| Formula | System | Method | Remark | Etch product desorption energy [eV] |
|---|---|---|---|---|
| CaF₂(111) surface | reaction Ca(Me2amd)* + F* → Ca vacancy + CaF(Me2amd)(g) (Me2amd = N,N'-dimethylacetamidinate) at a top Ca atom (originally bonded to 7 F), 1.52 nm² slab cell | HSE06-D3(BJ)//r2SCAN+rVV10 | not checked against measurements | 5.48 |
| β-PbF2(111) | reaction PbH* + F* → Pb vacancy + PbHF(g) at a top Pb atom (originally bonded to 7 F), 1.35 nm² cell | ωB97M-V//r2SCAN+rVV10 | not checked against measurements; may include a rearrangement of the surface; the vacancy's form may be peculiar to r2SCAN+rVV10 | 2.33 |
| fluorinated monoclinic HfO₂(1̄11) surface at a F coverage of 18.3 nm⁻² | reaction Hf(C2H5)4* → Hf vacancy + Hf(C2H5)4(g) at a top Hf atom (originally bonded to 6 F; already out on the surface, 6.3 Å from its lattice site), reconstructed surface, 1.31 nm² cell | rev-vdW-DF2//r2SCAN+rVV10 | not checked against measurements; includes a rearrangement of the surface; the surface has many rebuilt forms, and lower ones may exist; the surface is metastable, as it has a lower form | 1.51 |
| fluorinated rutile SnO₂(110) (9.3 F/nm²) | reaction Sn(DME)* + 4 F* → Sn vacancy + SnF4(DME)(g) (DME = 1,2-dimethoxyethane) at a top Sn atom (originally bonded to 5 O and 1 F), 1.29 nm² slab cell | r2SCAN+rVV10 | not checked against measurements; a state may be metastable; sensitive to the slab's thickness | 3.53 |